decomposition of adsorbed RuCl₂(CO) to adsorbed RuCl₂ and adsorbed CO on Al/Ru-terminated RuAl(110) by rev-vdW-DF2 (remark: the saddle has no imaginary mode on a rigid slab; the saddle is mainly another motion than the bond's breaking) -> Ru-C distance in the transition state (breaking bond) 2.96 Å, net Bader charge on the adsorbate in the transition state -1.82 e, zero-point correction to the forward barrier 0.00 eV
reaction Ru(CH3)Cp(CO)2* → Ru(CH3)Cp(CO)* + CO* on Ru(0001) precovered with 10.1 H per nm², 1.59 nm² cell by rev-vdW-DF2 (remark: the search may have missed a lower arrangement of the layer) -> Ru-C distance in the transition state (breaking bond) 2.66 Å, magnitude of the transition state's imaginary frequency (rigid slab) 63 cm-1, net Bader charge on the adsorbate in the transition state -0.46 e, zero-point correction to the forward barrier -0.02 eV